DFT results

Task: estimate the optB88-vdW//rev-vdW-DF2 result for the reaction CH4* → CH3* + H* on Si/Ti-terminated Ti5Si3(0001) (remark: the same calculation in rev-vdW-DF2 missed its lab check; the program warned about an electronic state).
Answer: transition-state energy relative to the adsorbed reactant 0.50 eV and E_a,app (from the gas-phase reactant) 0.26 eV

Q: What does optB88-vdW//rev-vdW-DF2 give for the reaction Ni(CH2CHCH2)2* → Ni(CH2CHCH2)* + CH2CHCH2* on Ni-terminated δ-Ni2Si(100) (axes b < a < c) precovered with 13.4 Si per nm² (slab area 1.05 × 10⁻¹⁴ cm² per cell) (remark: the same calculation in rev-vdW-DF2 missed its lab check on clean surfaces' barriers; the surface itself rearranges)?
A: The transition-state energy relative to the adsorbed reactant is 0.14 eV and the E_a,app (from the gas-phase reactant) is -2.70 eV.

Task: estimate the optB88-vdW//rev-vdW-DF2 result for the reaction Pt(CH3)3(Cp)* → Pt(CH3)2(Cp)* + CH3* on Si-terminated PtSi(011) (axes b < a < c) precovered with 3.8 CH3 per nm² (slab area 1.58 × 10⁻¹⁴ cm² per cell) (remark: the same calculation in rev-vdW-DF2 missed its lab check on clean surfaces' barriers; the saddle is mainly another motion than the bond's breaking).
Answer: transition-state energy relative to the adsorbed reactant 0.84 eV and E_a,app (from the gas-phase reactant) -0.94 eV

Task: estimate the rev-vdW-DF2 result for the reaction Hf(NH2)F* → Hf(NH2)* + F* on Hf/N-terminated HfN(100) (remark: this method missed its lab check).
Answer: transition-state energy relative to the adsorbed reactant 1.66 eV

Task: estimate the r2SCAN+rVV10//rev-vdW-DF2 result for the reaction Ti(N(CH3)2)2Cl2* → Ti(N(CH3)2)Cl2* + N(CH3)2* on Al-terminated γ-TiAl(110) precovered with 3.7 CH3CH(CH2)CH3 per nm² (slab area 1.37 × 10⁻¹⁴ cm² per cell) (remark: the same calculation in rev-vdW-DF2 missed its lab check on clean surfaces' barriers; the surface itself rearranges; the layer rearranges into a higher form than its reference, and a lower one may exist; may include a further rebuilding of the surface; the slab's lower magnetic state isn't used).
Answer: transition-state energy relative to the adsorbed reactant 2.01 eV and E_a,app (from the gas-phase reactant) 1.45 eV

Q: What does r2SCAN+rVV10//rev-vdW-DF2 give for CO2* dissociation to CO* + O* at the (100) surface of rhodium (remark: the same calculation in rev-vdW-DF2 missed its lab check)?
A: The transition-state energy relative to the adsorbed reactant is 0.40 eV and the E_a,app (from the gas-phase reactant) is -0.35 eV.

Q: What does rev-vdW-DF2 give for the splitting of adsorbed TaI5 into adsorbed TaI4 and one iodine adatom on Si-terminated TaSi2(10-12) with silicon predeposited at an areal density of 11.8 atoms/nm² (slab area 1.53 × 10⁻¹⁴ cm² per cell) (remark: this method missed its lab check on clean surfaces' barriers; an adsorbed state may be short-lived; the saddle has no imaginary mode on a rigid slab)?
A: The transition-state energy relative to the adsorbed reactant is 0.04 eV.

Q: What does optB88-vdW//rev-vdW-DF2 give for Ir(acac)3* → Ir(acac)2* + acac* on Al-precovered Ir(111) (11.2 Al/nm²) (1.61 nm² cell, acac: acetylacetonate) (remark: the same calculation in rev-vdW-DF2 missed its lab check on clean surfaces' barriers; the surface itself rearranges; the layer rearranges into a higher form than its reference, and a lower one may exist; the search may have missed a lower arrangement of the layer; DFT didn't follow the whole path)?
A: The transition-state energy relative to the adsorbed reactant is 0.41 eV and the E_a,app (from the gas-phase reactant) is -3.44 eV.

Q: What does RPBE//rev-vdW-DF2 give for surface Ni(CO)4 splitting into Ni(CO)3 and CO, all adsorbed, on Al/Ni-terminated NiAl(110) precovered with 10.7 H per nm² (slab area 0.94 × 10⁻¹⁴ cm² per cell) (remark: the layer rearranges into a higher form than its reference, and a lower one may exist; the saddle has no imaginary mode on a rigid slab; the reactant is unbound in this method, so this means little)?
A: The transition-state energy relative to the adsorbed reactant is 0.64 eV.

Task: estimate the optB88-vdW//rev-vdW-DF2 result for the reaction SiCl4* → SiCl3* + Cl* on Ru/Si-terminated CsCl-type RuSi(110) precovered with 2.1 tmm per nm² (0.97 nm² cell, tmm: trimethylenemethane) (remark: the same calculation in rev-vdW-DF2 missed its lab check on clean surfaces' barriers; DFT didn't follow the whole path).
Answer: transition-state energy relative to the adsorbed reactant 0.74 eV and E_a,app (from the gas-phase reactant) 0.09 eV

Q: What does RPBE//rev-vdW-DF2 give for the reaction AlCpCl* → Al(Cp)* + Cl* on Al/Ru-terminated RuAl(110) (remark: an adsorbate's ring lies on the surface, and has nearly left its metal; the top lies below the separated reactants or products)?
A: The transition-state energy relative to the adsorbed reactant is 0.66 eV.

Task: estimate the RPBE//rev-vdW-DF2 result for the reaction Co(CH3CH(CH2)NC(CH3)NCH(CH3)CH3)(iPr-amd)* → Co(iPr-amd)* + CH3CH(CH2)NC(CH3)NCH(CH3)CH3* on Co(0001) (iPr-amd: N,N'-diisopropylacetamidinate) (remark: the barrier may be far too high, as the path may not begin at the reactant's lowest pose; the top lies below the separated reactants or products).
Answer: transition-state energy relative to the adsorbed reactant -0.33 eV

Q: What does rev-vdW-DF2 give for AlH(CH3)2(ads) → Al(CH3)2(ads) + H(ads) on Al-terminated Al3Ta(110), CH3-precovered at 8.6 nm⁻² (slab area 1.4 × 10⁻¹⁴ cm² per cell) (remark: this method missed its lab check on clean surfaces' barriers; an adsorbed state may be short-lived; the layer has a lower arrangement that the search missed; the layer rearranges into a higher form than its reference, and a lower one may exist)?
A: The transition-state energy relative to the adsorbed reactant is 1.45 eV.

Task: estimate the optB88-vdW//rev-vdW-DF2 result for SiH2I2* → SiHI2* + H* on Ni/Si-terminated NiSi(111) with 0.6 iPr-dad per nm² (1.54 nm² cell, iPr-dad: 1,4-diisopropyl-1,4-diazabutadiene) (remark: the same calculation in rev-vdW-DF2 missed its lab check on clean surfaces' barriers; an adsorbed state may be short-lived; a lower path, on which other bonds change too, may exist; further bonds break past the saddle).
Answer: transition-state energy relative to the adsorbed reactant 1.26 eV

Task: estimate the r2SCAN+rVV10//rev-vdW-DF2 result for the transfer of one hydrogen atom from (CH3)3CNH2* to the surface, leaving CH3C(CH2)(CH3)NH2*, on Mo(110) initially covered with 2.3 EtCp groups/nm² (slab area 1.75 × 10⁻¹⁴ cm² per cell) (remark: the same calculation in rev-vdW-DF2 missed its lab check on clean surfaces' barriers).
Answer: transition-state energy relative to the adsorbed reactant 0.76 eV

Q: What does RPBE//rev-vdW-DF2 give for the reaction SiH4* → SiH3* + H* on Si-terminated tetragonal MoSi2(112) precovered with 9.7 CO per nm² (1.24 nm² cell) (remark: the surface itself rearranges; an adsorbed state may be short-lived; the layer has a lower arrangement that the search missed; may include a further rebuilding of the surface; the reactant is unbound in this method, so this means little; the top lies below the separated reactants or products)?
A: The transition-state energy relative to the adsorbed reactant is 1.39 eV.

Q: What does rev-vdW-DF2 give for CH3OH* dissociation to CH2OH* and H* on the Ru(0001) surface at a Cp precoverage of 1.9 nm⁻² (slab area 1.59 × 10⁻¹⁴ cm² per cell) (remark: this method missed its lab check on clean surfaces' barriers)?
A: The transition-state energy relative to the adsorbed reactant is 0.70 eV and the reverse barrier referenced to the products adsorbed separately is 0.91 eV.

Q: What does optB88-vdW//rev-vdW-DF2 give for the reaction Zr(CH3CH(CH2)CH3)Br3* → Zr(CH3C(CH2)CH3)Br3* + H* on Al-terminated D023-ZrAl3(110) (remark: the same calculation in rev-vdW-DF2 missed its lab check; the barrier may be too low, as DFT didn't follow the whole path)?
A: The transition-state energy relative to the adsorbed reactant is 0.53 eV.

Q: What does rev-vdW-DF2 give for SiF2* dissociation to SiF* + F* at the (111) surface of platinum (remark: this method missed its lab check; the top lies below the separated reactants or products)?
A: The transition-state energy relative to the adsorbed reactant is 1.63 eV and the E_a,app (from the gas-phase reactant) is -1.68 eV.

Task: estimate the rev-vdW-DF2 result for SiH2I2(ads) → SiH2I(ads) + I(ads) on Si-terminated NbSi2(10-12), N(CH3)2-precovered at 3.9 nm⁻² (slab area 1.53 × 10⁻¹⁴ cm² per cell) (remark: this method missed its lab check on clean surfaces' barriers; an adsorbed state may be short-lived; it may split as it lands; the layer rearranges into a higher form than its reference, and a lower one may exist; only an estimate, as no saddle converged).
Answer: transition-state energy relative to the adsorbed reactant 0.74 eV

Q: What does r2SCAN+rVV10//rev-vdW-DF2 give for the elementary step Mo(PF3)6* + * → Mo(PF3)5* + PF3* on Si-terminated Mo5Si3(110) (remark: the same calculation in rev-vdW-DF2 missed its lab check)?
A: The transition-state energy relative to the adsorbed reactant is 1.42 eV and the E_a,app (from the gas-phase reactant) is 0.83 eV.

Q: What does optB88-vdW//rev-vdW-DF2 give for AlH(CH3)Cl* → Al(CH3)Cl* + H* on Al/Cu-terminated η2-CuAl(001) (axes b < c < a) (remark: the same calculation in rev-vdW-DF2 missed its lab check)?
A: The transition-state energy relative to the adsorbed reactant is 0.76 eV and the E_a,app (from the gas-phase reactant) is -1.34 eV.

Task: estimate the RPBE//rev-vdW-DF2 result for the reaction Cu(Me-amd)* → Cu(CH3NC(CH3)NCH2)* + H* on Al-terminated θ-CuAl2(001) precovered with 2.2 Me-amd per nm² (1.83 nm² cell, Me-amd: N,N'-dimethylacetamidinate) (remark: the surface itself rearranges; it may split as it lands; the layer has a lower arrangement that the search missed; the layer rearranges into a higher form than its reference, and a lower one may exist).
Answer: transition-state energy relative to the adsorbed reactant 1.55 eV

Task: estimate the r2SCAN+rVV10//rev-vdW-DF2 result for the reaction Ti(C6H6)2* → Ti(C6H6)* + C6H6* on Si-terminated C54-TiSi2(111) precovered with 3.9 N(CH3)2 per nm² (1.82 nm² cell) (remark: the same calculation in rev-vdW-DF2 missed its lab check on clean surfaces' barriers; the barrier may be too high, as the path starts above the reactants' lowest state; the layer rearranges into a higher form than its reference, and a lower one may exist; the search may have missed a lower arrangement of the layer; DFT didn't follow the whole path).
Answer: transition-state energy relative to the adsorbed reactant 2.04 eV and E_a,app (from the gas-phase reactant) 1.45 eV